First-principles data

[DFT-PBEsol] HfTi2 [P-6m2]: formation energy = 0.07 eV per atom
[PET-OMat-S (machine-learned potential)] AgInSn2 [P4/mmm], strained +2.25% in shear between [100] and [001] (remark: without LO-TO splitting): highest zone-center phonon frequency = 112 cm⁻¹
[DFT-r2SCAN] InNbF6 [Fm-3m]: hole mass (harmonic mean over directions) = 1.137 m_e
[DFT-r2SCAN] Rb2HI [P4/mmm]: calculated band gap = 3.30 eV
[DFT-PBEsol] MoCo3 [Pmmn] (remark: without LO-TO splitting): highest zone-center phonon frequency = 297 cm⁻¹
[SevenNet-0+D3(BJ) (machine-learned potential)] LiInSn2O6 [R3]: formation energy = -1.81 eV per atom
[PET-OMat-S (machine-learned potential)] PbCdSn2Se4 [C2/m], biaxially strained by +3% in the (010) plane, cell otherwise fixed: energy relative to the unstrained cell = 14.37 meV/atom, mean in-plane stress, positive in tension = 2.303 GPa
[DFT-r2SCAN] In2Al4N5As [Cm]: mean distance from In to its 4 nearest neighbours = 2.209 Å
[DFT-PBEsol] ZrTa2C3 [Immm] (remark: without LO-TO splitting): highest zone-center phonon frequency = 641 cm⁻¹
[DFT-r2SCAN] In2Ga5N6Sb [R3m] (remark: without LO-TO splitting): highest zone-center phonon frequency = 744 cm⁻¹
[DFT-PBEsol] CaPdP2O6 [R3] (remark: doubtful: the cell is unstable against strain in DFT): elastic constant C11 = 61.46 GPa, elastic constant C12 = 26.46 GPa, elastic constant C13 = -0.03 GPa, elastic constant C33 = 17.53 GPa, elastic constant C44 = -9.80 GPa
[DFT-r2SCAN] Mg2ZnGa5 [Cmmm]: bulk modulus = 60 GPa